Calculated properties

* vacancy-ordered double perovskite Rb2PdCl6(111) slab, slab thickness = 17.1 Å: SCAN ionization energy 7.02 eV
* RbTlTe(010) slab in #62, slab thickness = 5.1 Å: BLYP+D3(BJ) ionization energy 2.24 eV
* ordered InSe0.5S0.5 in #186, atomically thin sheet, number of layers: 3: HSE06@PBE (remark: doubtful) ionization energy 6.38 eV
* InSb3Se3S3, atomically thin sheet: rev-vdW-DF2 (remark: doubtful) ionization energy 5.32 eV
* ordered Sc0.5Al0.5N(110) slab in #123, slab thickness = 8.6 Å: r2SCAN ionization energy 3.73 eV
* ordered Ga0.5Al0.5N(11-20) slab in #156, slab thickness = 6.3 Å: PBEsol ionization energy 5.91 eV
* BiSb3Se2Te4, atomically thin sheet: PBE ionization energy 5.12 eV
* alpha-quartz SiO2 in P3221, (10-10) surface, 7.1 Å film: PBEsol (remark: doubtful: the cell's symmetry or starting geometry may have kept it from a lower structure) ionization energy 7.41 eV; vs expt.: SiO2 (amorphous): ionisation energy = 9.4 eV
* orthorhombic MgSiN2(100) slab in #33, slab thickness = 13.3 Å: r2SCAN ionization energy 4.97 eV
* PtCoOSe in R3m, (11-20) surface, 6.3 Å film: revPBE ionization energy 4.78 eV
* GeSiO4 in P21/c, (010) surface, 8.6 Å film: vdW-DF-cx ionization energy 8.57 eV
* Al2GaP2As(11-20) slab in #156, slab thickness = 7.8 Å: PW91 ionization energy 5.52 eV
* Al2PAs in R3m, (11-20) surface, 11.8 Å film: PBEsol ionization energy 5.50 eV
* ordered Bi2Se0.5Te2.5 in #6, atomically thin sheet, 1 ML: PBE0@PBE (remark: doubtful) ionization energy 6.19 eV
* tetradymite-type Sb2SeTe2 in R-3m, sheet, 1 layer: LDA ionization energy 5.15 eV
* ordered Si0.5Ge0.5(11-20) slab in #156, 4.0 Å film with H-terminated surfaces: RPBE ionization energy 4.98 eV
* wurtzite AlSb(11-20) slab in #186, slab thickness = 13.1 Å: WC ionization energy 4.80 eV; vs expt.: AlSb (F-43m): ionisation energy = 5.2 eV
* InS in #12, atomically thin sheet, 1 ML: PBEsol+D3(BJ) ionization energy 5.80 eV
* ordered Sn0.5Ge0.5Bi2Te4 in #8, atomically thin sheet, 1 ML: LDA (remark: doubtful) ionization energy 5.31 eV
* In6AsP2Sb3 in P31m, (10-10) surface, 6.7 Å film: r²SCAN+D4 ionization energy 5.23 eV
* AgO4I in I-42m, (110) surface, 14.7 Å film: PBEsol ionization energy 6.73 eV
* Ge4H, atomically thin sheet: revPBE+D3(BJ) ionization energy 4.36 eV
* LaBiAl2O6(100) slab in #121, slab thickness = 10.7 Å: PBE ionization energy 6.08 eV
* scheelite-type NaO4I in I41/a, (001) surface, 14.7 Å film: PBEsol ionization energy 8.21 eV